DFT results

formula	space group	system	theory	remark	workfunction [eV]
(10-10) hexagonal Ta2VFe3 surface	P6_3/mmc	4.2 Å film	r2SCAN meta-GGA	doubtful	4.28